Computed values

We ran r2SCAN molecular dynamics on a recoiling N atom in BN (hexagonal BN structure, bonded to 3 B, 192-atom cell at 0 K, at r2SCAN+rVV10's lattice, kicked about 3° off [11-20], 33° from pointing at a bonded neighbour, on a line that passes 0.1 Å from the N atom 2.5 Å ahead, one trajectory after a recoil of 32.6 eV) and found that its PKA kinetic energy at t = 26.96 fs is 1.59 eV, its PKA kinetic energy at t = 39.43 fs is 0.64 eV, its PKA kinetic energy at t = 58.53 fs is 0.38 eV, its PKA kinetic energy at t = 87.07 fs is 0.17 eV, its PKA kinetic energy at t = 130.94 fs is 0.22 eV and its PKA kinetic energy at t = 195.63 fs is 0.32 eV.